DFT results

We ran r2SCAN meta-GGA on orthorhombic CaYB in Cmcm and found that its Bader volume averaged over Ca sites is 23.5 Å^3, its Bader volume averaged over Y sites is 26.1 Å^3 and its Bader volume averaged over B sites is 16.6 Å^3. We ran r2SCAN meta-GGA on hexagonal TbRhSn in P-62m and found that its Bader volume averaged over Tb sites is 16.8 Å^3, its Bader volume averaged over Rh sites is 23.1 Å^3 and its Bader volume averaged over Sn sites is 23.0 Å^3. We ran r2SCAN meta-GGA on Ca6N3ICl2 in P-3m1 and found that its Bader volume averaged over Ca sites is 13.3 Å^3, its Bader volume averaged over N sites is 21.8 Å^3, its Bader volume averaged over I sites is 38.6 Å^3 and its Bader volume averaged over Cl sites is 29.3 Å^3. We ran r2SCAN meta-GGA on tetragonal MnFe2Ru in I4/mmm and found that its Bader volume averaged over Mn sites is 10.9 Å^3, its Bader volume averaged over Fe sites is 11.6 Å^3 and its Bader volume averaged over Ru sites is 17.0 Å^3.